Computed values

## intermediate in the insertion reaction RhCl(CO)₂ + SiF₂ → Rh(SiClF₂)(CO)₂ in the gas phase, singlet, with both the old and the new bonds
ωB97M-V//ωB97X-D3(BJ) results
remark: not checked against measurements
enthalpy relative to the separated reactants at 298 K: -207.0 kJ mol⁻¹

## aqueous conversion of [NbO(O2)(OH)2(H2O)2]⁻ (pentagonal bipyramidal, singlet, ligand bound by 2 O) to [NbO(O2)(OH)2]⁻ (trigonal bipyramidal, singlet, ligand bound by 2 O), balanced by liquid water; ligand, in any protonation state: peroxide
ωB97M-V/SMD//B3LYP-D4 with 12 explicit outer waters and a learned potential's vibrations results
remark: not checked against measurements; unsure by about 10 kJ/mol
standard free energy change ΔG° at 25 °C: 8.0 kJ mol⁻¹

## adsorbed layer of CN on Si-terminated TaSi₂(101̄2), 1.53 nm² cell
RPBE//rev-vdW-DF2 results
remark: not checked against measurements; the surface itself rearranges; lies above a mixture of thinner and denser layers in rev-vdW-DF2
ΔEf per adsorbate at θ = 7.9 nm⁻² (ref. CH₄(g), NH₃(g), H₂(g)): 2.92 eV

## reaction Co(CO)3(NO)(g) + Si2H6(g) → CoSi2(s) + 3 CO(g) + 3 H2(g) + NO(g)
ωB97M-V with measured sublimation enthalpies and rev-vdW-DF2's formation energy of the solid results
remark: this method missed its lab check
enthalpy of reaction at 298 K: -1.40 eV